DFT results

compound  space group  system  method  remark  result
a-SiO₂ surface model carrying 1.4 free OH per square nanometre  -  one impact of a neutral 25 eV Xe atom, target at 0 K, bombarded at normal incidence, line of incidence 0.34 Å from O (0.6 Å below the surface) and 1.46 Å from Si (1.2 Å below), depth zero at the highest host atom, negative on the vacuum side  r2SCAN molecular dynamics  the total energy wasn't well conserved; one trajectory, not a mean; a learned potential made the glass  instantaneous projectile kinetic energy (t = 64.3 fs) 7.45 eV; instantaneous projectile kinetic energy (t = 85.3 fs) 5.03 eV; instantaneous projectile kinetic energy (t = 176.8 fs) 5.13 eV; instantaneous projectile kinetic energy (t = 295.3 fs) 0.22 eV; instantaneous projectile kinetic energy (t = 416.8 fs) 1.33 eV; instantaneous projectile kinetic energy (t = 578.8 fs) 0.70 eV
reaction Ti(N(CH3)2)2Cl* → Ti(N(CH3)2)Cl* + N(CH3)2* on Si/Ti-terminated C54-TiSi2(131) (axes a < b < c)  -  -  rev-vdW-DF2  this method puts whole depositions too far uphill  reaction energy at infinite separation of the adsorbed species 0.07 eV
zincblende AsGa  F-43m  (V_{As}–O_{As}) defect complex, spin-polarized, total moment 1 μB at charge state -1 and 0 μB at charge state -2, not the lowest-energy structure but a metastable one at charge state -1  HSE06  one charge is never the lowest (negative U); the same atoms are lower as another defect; one vibration describes it poorly; such values missed their lab check  Huang–Rhys factor in charge state -1, starting from the geometry of charge state -2 44; energy of the effective phonon mode at charge -1, 1D configuration coordinate for the -1/-2 transition 8 meV; Huang–Rhys factor in charge state -2, starting from the geometry of charge state -1 39; energy of the effective phonon mode at charge -2, 1D configuration coordinate for the -1/-2 transition 14 meV; FWHM at 0 K of the luminescence from hole capture by a centre of charge -2 0.12 eV
a-Ga-Zn-O (cation ratio Ga:Zn = 2:1)  -  O atom (neighbours Ga at 1.86 Å (which has 4 O), Ga at 1.86 Å (4 O), Ga at 2.04 Å (5 O)), no defects, quench #7, broadening = 1 eV, energy calibrated to expt. ZnO peak  r2SCAN with a full core hole  not checked against measurements; a learned potential made the glass  σ_abs at the only O K-edge peak 1.19 Mb
amorphous In-Ga-Zn oxide (In:Ga:Zn = 1:2:1)  -  O atom (neighbours Ga at 1.86 Å (which has 4 O), Ga at 1.88 Å (4 O), Zn at 1.90 Å (3 O); 2.85 Å from the defect) at an O vacancy (charge +2; the missing O was bonded to 1 In, 1 Ga and 2 Zn; nearest metals Ga at 2.5 Å, In at 2.6 Å, Zn at 2.6 Å, Zn at 3.4 Å and Ga at 3.5 Å)  r2SCAN with half a core hole  such values missed their lab check; a learned potential made the glass  defect-induced shift of the same atom's O K-edge onset -0.10 eV; change in oxygen K-edge X-ray absorption centroid energy from that of the same atom without the defect -0.02 eV
Rh(111) with no preadsorbed species  -  band of the bend of CH bonded to two C and Rh (mixed with the C-C stretch of CH bonded to two C and Rh; the 4th highest in wavenumber of 6 such; 2 modes per cell) at the reacting site before the step C5H5* + H* → CpH (earlier: CpH dissociates at a bond to H), cell covering 1.0 square nanometres  r2SCAN+rVV10  -  relative contribution of the named vibration to the band 49 %
amorphous phase of InGaZnO₄ (3 K/ps quench)  -  O atom (bonded to 3 In and 1 Zn; 3.84 Å from the defect) at interstitial H (charge +1; as a hydroxyl; nearest metals Ga at 2.3 Å, Ga at 2.6 Å, In at 2.8 Å, Zn at 2.9 Å and In at 3.0 Å)  r2SCAN  not checked against measurements; a learned potential made the glass; includes a lasting rearrangement of the glass; without the cell's charged background, about 0.2 eV higher per unit of positive charge; with the core hole its sign may differ  initial-state O 1s core-level binding energy shift relative to the O average in the defect-free film 0.09 eV; defect-induced initial-state shift in the O 1s binding energy of the same atom 0.25 eV
Y/V co-doped tetragonal HfO₂ (P42/nmc) with 9.38% Y and 9.38% V on the cation sites  -  fully relaxed, single Hf₂₆Y₃V₃O₆₄ SQS  r2SCAN+rVV10  the tetragonal cell is distorted, and is tetragonal only on average; the cell is held, and may deform if free  ω_eff of the polar phonons 222 cm^-1
wurtzite AlN  P63mc  Li on Al's site next to S on N's site, charge +2, spin 3/2, about C3v symmetry, nucleus: N with 3 Al at 1.90 to 1.94 Å and 1 Li at 2.05 Å, with the most spin, mean of 3 alike  PBEsol on HSE06 geometries  the ground state is unsure  a_iso(¹⁴N) 5.18 MHz; ¹⁴N anisotropic hyperfine constant b (A∥ = a + 2b) 9.39 MHz; ¹⁴N nuclear quadrupole coupling constant 4.16 MHz; Voronoi spin population of the atom 0.613 electrons
Si-I  -  (Crᵢ–In_{Si}) defect complex, total magnetic moment 4 μB for q = +1 and 5 μB for q = 0  DD-r2SCAN  such values missed their lab check  emission linewidth at 0 K for electron capture by the +1 charge state 0.09 eV
vacuum-separated HfO₂ (111) slab containing 6 cation layers and constructed from the monoclinic structure (space group P21/c)  -  bare surfaces, 1 La_Hf paired with 1 H_i per 49 Å² of cell area, dopants in the surface cation layer  r2SCAN on r2SCAN+rVV10 geometries  not checked against measurements  dopant formation energy with H₂O and hexagonal La₂O₃ as sources and monoclinic HfO₂ as sink -1.907 eV per La; change in the vacuum level difference across the slab relative to the undoped slab (surface closer to the dopants minus surface farther away) -0.99 eV
Co substituting for Cu at the coincidence interface of Al-terminated θ-CuAl2(001) with Ta-terminated WC-type TaN(0001)  -  most stable site, one solute atom per 1.08 nm², matched at 3:15 surface cells, rotated by 15°, TaN strained by 0.1% and -3.7%  r2SCAN  an idealized interface, with no sites tried inside the TaN  distance between the cobalt solute and its closest aluminum neighbor 2.34 Å; distance between the cobalt solute and its closest copper neighbor 2.38 Å; Voronoi volume VV of solute Co 11.7 Å³
a Ge dangling bond (backed by two O and one Ge) near the interface of GeO2 on Ge(001) (model 2)  -  1.1 Å into the amorphous GeO2 from interface 1, total charge 0, reaction: Ge-H → bare Ge + H on a nearby anion  r2SCAN  one path at one site in one model; not checked against measurements  forward activation energy 1.06 eV
NV₂  P-31m  Agᵢ defect  RPBE on r2SCAN geometries  not checked against measurements  solution energy of Ag relative to bulk Ag 6.72 eV
bixbyite In2O3  Ia-3  Cr on In's site, charge +2, spin 1/2, on the In site with 6 O at a mean 2.19 Å, about C2 symmetry, nucleus: In with 6 O at 2.09 to 2.37 Å, 3.86 Å from the atom with the most spin, mean of 2 alike  DD-PBE0 on HSE06 geometries  -  e²Qq/h of ¹¹⁵In -192 MHz; Voronoi spin population of the atom 0.001 electrons
a-In-Zn-O (cation ratio In:Zn = 5:1)  -  O atom (bonded to 4 In; 3.29 Å from the defect) at interstitial H (charge -1; as a hydroxyl; nearest metals In at 2.5 Å, In at 2.5 Å, In at 2.6 Å, In at 2.9 Å and In at 2.9 Å)  HSE06 on r2SCAN geometries  such values missed their lab check; a learned potential made the glass; the structure isn't a minimum in HSE06; it may ionize in a larger cell; metals trap two of the electrons, and in HSE06 such forms are almost never as stable as charge +1; includes a lasting rearrangement of the glass  ¹⁷O NMR quadrupolar coupling parameter C_Q 1.26 MHz
Al-terminated Al₃Ta(110) with one Ta atom 1.3 Å below the surface replaced by Pd  -  -  r2SCAN+rVV10 on rescaled rev-vdW-DF2 geometries  the same calculation in rev-vdW-DF2 missed its lab check on pure metals  Pd_Ta defect formation energy with chemical potentials from solid Pd and solid Ta 0.31 eV; seg. energy (ref. like site at depth 4.0 Å, negative favors this site) 0.03 eV
monoclinic ZrO2  P21/c  Hf on Zr's site next to Ta on Zr's site, charge 0, spin 1/2, about C1 symmetry, nucleus: O with 1 Ta at 2.04 Å and 2 Zr at 2.05 to 2.18 Å, 2.04 Å from the atom with the most spin  r2SCAN on HSE06 geometries  -  ¹⁷O quadrupolar coupling constant CQ -1.23 MHz; Voronoi spin population of the atom 0.026 electrons
3C-SiC  F-43m  Sb on Si's site, charge +1  HSE06 (partly with r2SCAN force constants) + T-matrix  not checked against measurements; the defect's scattering is probably a little low; a charged defect's resonance can depend on the cell's size; from a small supercell, whose images affect the defect strongly  lowest resonant phonon-scattering frequency, sharp or broad, from the scattering phase shifts 5.1 THz
a-In-Ga-O (cation ratio In:Ga = 1:1)  -  O atom (bonded to 2 In and 1 Ga at 1.95 to 2.18 Å), no defects, quench #5  r2SCAN  such values missed their lab check; a learned potential made the glass  ¹⁷O NMR quadrupolar coupling parameter C_Q 1.88 MHz; EFG tensor asymmetry 0.32
reactant complex (RC) for the ligand-exchange reaction HfI₄ + Ga(CH₃)₃ → Hf(CH₃)I₃ + Ga(CH₃)₂I in the gas phase  -  S = 0  ωB97X-D3(BJ)  -  separation of the gallium and iodine atoms between which the reaction forms a bond 2.68 Å; Mayer bond order for the gallium–iodine bond established in the course of the reaction 0.53
pristine p(2×2)-reconstructed Si₀.₅Ge₀.₅(100) slab with tilted dimers after Cl adsorption at 4.9 per nm²  -  reaction 1/2 Cl2(g) → Cl(surface), simulation cell with a 1.23 nm² cross-section parallel to the surface  r2SCAN+rVV10  this method missed its lab check on metals; one random arrangement of the alloy  mean ΔE_rxn from zero up to this coverage -2.54 eV; incremental reaction energy, averaged from 3.3 per nm² up to this coverage -2.40 eV
Ni₃Si  Pm-3m  Y_{Ni} defect, element-rich limits at μi = μi(pure element) or where a vacancy formation energy reaches zero, other compounds neglected  r2SCAN  not checked against measurements  solution energy of Y under Ni-rich conditions, relative to bulk Y 2.50 eV; solution energy of Y under Si-rich conditions, relative to bulk Y 1.92 eV
amorphous In-Ga-Zn-O (In:Ga:Zn = 1:4:1)  -  O atom (bonded to 3 Ga; 3.69 Å from the defect) at interstitial H (charge +1; as a hydroxyl; nearest metals Ga at 2.3 Å, In at 2.8 Å, Ga at 3.0 Å, Zn at 3.1 Å and Ga at 3.2 Å)  r2SCAN  not checked against measurements; a learned potential made the glass; includes a lasting rearrangement of the glass; without the cell's charged background, about 0.2 eV higher per unit of positive charge; with the core hole its sign may differ  initial-state O 1s core-level binding energy shift relative to the O average in the defect-free film 0.60 eV; defect-induced initial-state shift in the O 1s binding energy of the same atom 0.20 eV